Simulation summary

According to PBE, the (010) surface of In3P2As (Imm2) (19.2 Å film) has a computed band gap of 0.57 eV.
According to PBEsol, indium at the aluminum position (In_Al) (11-fold site) in Ti2NbAl3 (P-3m1) (1/18 substitution) has a density of states within about 0.4 eV of the Fermi level of 0.672 states/eV per atom.
At the PET-MAD-S 1.6 (machine-learned potential) level, Ti4NbAl2C3 (R3m) shows a formation energy of -0.85 eV/atom.
At the PBEsol level, the (110) surface plane of LaGaSb2 (C2221) (film 8.5 angstroms in thickness) shows a mean distance to the nearest neighbour of 2.852 Å, a distance between the film's outermost nuclei of 8.458 Å and a shortest distance between two atoms of 2.551 Å.
According to HSE06@PBE, a sheet of MoSeS (C2/m) (2L) has a computed smallest direct gap of 2.089 eV.
At the HSE06 level, MgZn3Cd2O6 (Cm) (remark: doubtful: it includes the strain energy of another functional's geometry) shows an energy of mixing from MgZn5O6 and MgCd5O6 in the Cm structure of 11.68 meV/atom.
According to PBE, the (11-20) surface plane of AgInSn (P3m1) (film 6.8 angstroms in thickness) has a surface energy of 0.31 J/m2.
At the PET-OMat-S (machine-learned potential) level, the (100) surface of In4GaP5 (Imm2) (8.2 Å film) shows a surface energy of 0.58 J/m2.